Calculated properties

Compound, Functional, Shortest bond from adsorbate C to surface Al [Å], Shortest bond from adsorbate N to surface Al [Å], Longest C-N bond length within the adsorbate [Å], C-C bond length within the adsorbate [Å]
CH3N(CH3)CH2CH2NCH2 on Al-terminated NiAl(100), rev-vdW-DF2, 2.09, 1.96, 1.51, 1.53